According to r²SCAN+rVV10, RuO4 adsorbed on a full inhibitor layer of pivalic acid (bound by tBuCOOH + OH* → C5H9O2* + H2O; 2.8 per nm²), less one molecule per cell, on amorphous SiO2 with 4.1 OH per nm² (1.45 nm² cell) (remark: one patch of a glass that a learned potential made; the slab has a lower form) has a shortest O–Si distance between the molecule and the surface (O in the molecule, Si in the surface) of 3.19 Å, a precursor Ru height above the top non-hydrogen atom of the undisturbed layer of -2.0 Å and a Q_Bader(adsorbate) of -0.03 e.

According to PBE0-D3(BJ), the gas-phase reaction GeCl2(CO) → GeCl2 + CO (remark: not checked against measurements; a ligand is only loosely held) has a bond dissociation enthalpy (BDE) at 298 K of 15.0 kJ mol⁻¹ and a ΔS of reaction at T = 298 K and p = 1 bar of 116 J/(mol K).

According to scalar-relativistic LDA, a single gas-phase pair of neutral Sb and I atoms (for the lowest-energy unrestricted determinant found) (remark: unlike r2SCAN's) has an excess of α over β electrons at an interatomic distance of 0.7 Å of 2.

According to CCSD(T)//ωB97X-D3(BJ), gaseous ZrEtCl (name: chloro(ethyl)zirconium) (remark: not checked against measurements; a ground state's spin is unsure; spin-contaminated) has an electron affinity (vertical) of 0.84 eV.

According to one-shot HSE06 on r²SCAN+rVV10 orbitals and geometries, a substrate-free ZrO2 film with a thickness of 5 cation layers, cut parallel to the (111) plane of the polar Pca21 crystal (polar c axis, coverage of 2 H2O per 46 Å² on each face) (remark: the same calculation in r2SCAN+rVV10 missed its lab check; includes the effect of the field from its faces' net charge; it may have no barrier to the lower form; only metastable) has a ΔE_ads per H2O vs. the bare slab (exothermic if negative) of -1.190 eV.

At the HSE06 level, an O atom (bonded to 2 Si at 1.64 to 1.65 Å with an angle of 130°; 2.8 Å from the defect's centre; 0.8 Å into the amorphous SiO2 from the interface at the Si face (0001) of 4H-SiC) at a C dangling bond (backed by three C, a C on a Si site of the top layer) with added OH (charge 0; 0.2 Å into the amorphous SiO2 from the interface at the Si face (0001) of 4H-SiC) in a stack of SiO2 on the polar faces of 4H-SiC (model 4) (remark: one small model of the interface) shows an IAO partial charge on O in the ground state of -0.91 e.

According to rev-vdW-DF2, the bond-breaking step that turns adsorbed AlH2F into adsorbed AlHF plus hydrogen adatom on Al/Rh-terminated RhAl(110) (remark: this method puts whole depositions too far uphill; a bond is so stretched that an adsorbate may be little more than its pieces) has a ΔE of reaction with adsorbates at infinite separation of -0.17 eV.

According to r²SCAN+rVV10//rev-vdW-DF2, the elementary step (CH3)3CNH* → (CH3)3CN* + H* on β-Mo2N(001) (Mo/N termination) (remark: not checked against measurements) has a ΔE of reaction with adsorbates at infinite separation of -0.17 eV.